Computed values

Zr2TiAl3 (space group P6_3/mmc, no. 194), (10-10) face | r²SCAN | adsorption energy of F by r2SCAN: -2.651 eV
Ti7NbN8 (space group Fm-3m, no. 225), (100) face | r²SCAN | adsorption energy of F by r2SCAN: -1.949 eV
Hf2GaSb3 (space group P-4m2), (001) surface | r²SCAN | adsorption energy of F by r2SCAN: -0.742 eV
CaAl2Si2 (space group P-3m1, no. 164), (0001) face, slab: large | r²SCAN | adsorption energy of F by r2SCAN: -1.12 eV
Hf4NiRh (space group F-43m), (111) surface | r²SCAN | adsorption energy of F by r2SCAN: -3.218 eV
Zr4MnCu (space group P4/mcc, no. 124), (100) face | r²SCAN | adsorption energy of F by r2SCAN: -2.78 eV
ThPdAl (space group P-62m, no. 189), (11-21) face | r²SCAN | adsorption energy of F by r2SCAN: -2.597 eV
HoCuAl (space group P-62m), (11-21) surface | r²SCAN | adsorption energy of F by r2SCAN: -2.927 eV
Nb5GaSb2 (space group I4/mcm, no. 140), (110) face, slab: large | r²SCAN | adsorption energy of F by r2SCAN: -2.314 eV
BaTa4O6 (space group P4/mmm), (001) surface | r²SCAN | adsorption energy of F by r2SCAN: -2.304 eV
Ti2InN MAX phase, (10-10) face | r²SCAN | adsorption energy of F by r2SCAN: -1.939 eV
Hf2NbGe2 (space group P4/mbm, no. 127), (211) face | r²SCAN | adsorption energy of F by r2SCAN: -2.736 eV
Ti6VGa5 (space group P2/m, no. 10), (20-1) face | r²SCAN | adsorption energy of F by r2SCAN: -2.95 eV
Y3Cu7Si4 (space group C2/m, no. 12), (20-1) face | r²SCAN | adsorption energy of F by r2SCAN: -3.08 eV
Sc2Zr3N4 (space group C2/m, no. 12), (010) face, slab: large | r²SCAN | adsorption energy of F by r2SCAN: -2.455 eV
Pt5ZnAl2 (space group Cmmm, no. 65), (221) face | r²SCAN | adsorption energy of F by r2SCAN: -1.075 eV